Simulation summary

[TASK on r²SCAN geometries] Sb-substituted 3C-SiC (F-43m) at a doping level of 3.0×10²¹ atoms/cm³ (6.25% of Si lattice positions), without spin-orbit coupling, periodic arrangement of neutral dopant atoms, undoped bulk r2SCAN cell dimensions (remark: not checked against measurements): mean energy of the Sb s level in the conduction band (above the valence band edge) = 5.20 eV, bottom of the Sb s level in the conduction band (above the valence band edge) = 4.67 eV, top of the Sb s level in the conduction band (above the valence band edge) = 5.43 eV, filling of the Sb s level in the conduction band = 0.0 %, share on Sb of the Sb s level in the conduction band = 34 %